When undoped MgTe (phase not stated) is measured, the band gap is 3.6 eV. PBEsol gives Ge at the Te position (Ge_Te) in B8 magnesium telluride (4.17% Ge doping) (remark: doubtful) a computed largest energy gap near the Fermi level of 0.235 eV.

HSE06 predicts that the (001) surface of monoclinic MgRuO4 [P2/c, #13] (7.6-Å-thick slab) has an ionization energy of 6.94 eV.

HSE06 predicts that orthorhombic Yb3Ag2HgGe3 [Amm2, #38] has a computed energy band gap of 0.00 eV.

PBEsol gives a neutral Ir vacancy (V_Ir) (next to 1 Co, 8 Ir and 3 Ni) in monoclinic Ir6CoNi [C2/m, #12] (32-atom supercell, referenced to the pure elements) a defect formation enthalpy ΔHf of 1.87 eV.

HISS gives the (10-11) surface of hexagonal ScCo6Ge6 [P6/mmm, #191] (11.3-Å-thick slab) (remark: doubtful: it includes the strain energy of another functional's geometry) a surface energy σ of 2.04 J m⁻².

HSE06 predicts that the (110) surface of MgHfNi2Bi2 [I-42d] (8.7 Å film) (remark: doubtful: it includes the strain energy of another functional's geometry) has a surface energy σ of 1.22 J m⁻².

LAK gives rhombohedral MgS2C2O6F6 [R-3, #148] a computed minimum direct energy gap of 7.704 eV.

optPBE-vdW gives the (010) surface of orthorhombic HfNiSi3 [Cmmm, #65] (10.1-Å-thick slab) a DOS near EF (about ±0.2 eV) of 0.498 states/eV per atom.

HISS gives a (100)-oriented slab of Pd7In (roughly 8 Å in thickness, outermost In sites occupied by Al) a DOS near EF (about ±0.2 eV) of 0.630 states/eV per atom.

AM05 gives the (100) surface of Fe4Pd4Ni5 [I4/m] (9.4 Å film) a net magnetization of 1.30 Bohr magnetons per atom.

BEEF-vdW predicts that a neutral Ba vacancy (V_Ba) in monoclinic BaAg2SiSe2Te2 [C2, #5] (32-atom supercell, referenced to the pure elements) (remark: doubtful: it includes the strain energy of another functional's geometry) has a defect formation enthalpy ΔHf of 4.94 eV.

HSE12 gives the (001) surface of monoclinic Au2CuSn4 [C2/m, #12] (17.6-Å-thick slab) a DOS near EF (about ±0.2 eV) of 0.313 states/eV per atom.

PBEsol+DMFT gives Pd9Au2Ag [P4/mmm] a largest screened d-shell local moment in the paramagnetic phase of 0.107 μ_B and a maximum equal-time d-shell moment of 0.700 μ_B.

r2SCAN gives the (11-20) surface of rhombohedral SrHfP2 [R3m, #160] (9.6-Å-thick slab) a conduction band minimum below the vacuum level of 3.35 eV.

HSE06 predicts that Fe substituting for Mn in Mn [Fm-3m] (1 in 27) (remark: doubtful: the cell isn't fully relaxed) has a DOS near EF (about ±0.4 eV) of 0.704 states/eV per atom.

SOGGA gives a neutral Bi vacancy (V_Bi) in monoclinic Ti4CuBi2 [C2/c, #15] (28-atom supercell, referenced to the pure elements) (remark: doubtful: it includes the strain energy of another functional's geometry) a defect formation enthalpy ΔHf of 3.43 eV.

HSE06 gives the (101) surface of BaGd2PdO5 [P4/mbm] (8.7 Å film) an ionization energy of 4.91 eV.

DD-RSH-CAM predicts that In at the Al position (In_Al) in tetragonal CuAlI4 [I-4, #82] (1-in-5 replacement) has a computed largest energy gap near the Fermi level of 4.563 eV and a computed occupied-unoccupied gap of 4.563 eV.

r2SCAN+rVV10 predicts that orthorhombic chromium antimony triselenide [Pnma, #62] has a highest spin moment of any atom of 3.035 μ_B.

BEEF-vdW gives the (100) surface of orthorhombic TaMoO4 [Cmmm, #65] (13.9-Å-thick slab) a DOS near EF (about ±0.2 eV) of 0.493 states/eV per atom.

PBEsol predicts that orthorhombic K4Au4SeS7 [Imm2, #44] has a harmonic average of the effective mass of holes over crystal directions of 2.054 m₀ and a mixing energy relative to KAuSe2 and KAuS2 in the P4/mbm structure of 2.048 meV atom⁻¹.

r2SCAN predicts that orthorhombic SrAuAg [Pnma, #62] has a formation enthalpy of -0.58 eV atom⁻¹.

r2SCAN+D3(BJ)-ATM predicts that a neutral P antisite on the Au site (P_Au) in tetragonal SrAuP [I-4m2, #119] (30-atom supercell, referenced to the pure elements) (remark: doubtful: it includes the strain energy of another functional's geometry) has a defect formation enthalpy ΔHf of 0.63 eV.

r2SCAN gives the (10-10) surface of hexagonal Sc2ZnAl3 [P63/mmc, #194] (9.2-Å-thick slab) a DOS near EF (about ±0.2 eV) of 0.788 states/eV per atom.